compound & system & method & remark & pre-kick mean Zn-O bond length to the surface [angstrom] & Zn–Br distance (bond to the surface, before recoil) [angstrom] & Br–In distance (bond to the surface, before recoil) [angstrom] & Br–Zn distance (bond to the surface, before recoil) [angstrom] & intragroup Zn-Br bond length before the kick [angstrom] & net Bader (AIM) charge on the group in the pre-recoil state [e] \\
\hline
reconstructed amorphous InGaZnO4 with OH, then OH replaced by Br at 6.9 per nm² & recoil ejection of ZnBr from the surface, kick along the outward normal to the group ZnBr as a whole with ligands that it shared with its neighbours, which has 2 Zn-O, 1 Zn-Br, 1 Br-In and 1 Br-Zn bonds to the surface and whose Zn lies 1.66 Å below the highest atom, 1.16 nm² cell at 0 K & r2SCAN & a learned potential made the glass & 1.98 & 2.53 & 2.98 & 2.99 & 2.44 & 0.63 \\